Simulation summary

## the reaction CH2N* → HCN* + H* on Si/Ti-terminated C54-TiSi2(131) (axes a < b < c)
harmonic transition-state theory on r2SCAN+rVV10//rev-vdW-DF2 results
remark: the same calculation in rev-vdW-DF2 missed its lab check on barriers; the surface itself rearranges
log10 of the reverse rate constant in s⁻¹ at 300 °C, per site at unit coverages: 9.0

## the reaction BHN(C(CH3)(NCH3))(CH3)* → BN(C(CH3)(NCH3))(CH3)* + H* on Ru(10-15)
harmonic transition-state theory on rev-vdW-DF2 results
remark: this method missed its lab check on barriers
log10 of the reverse rate constant in s⁻¹ at 300 °C, per site at unit coverages: 7.9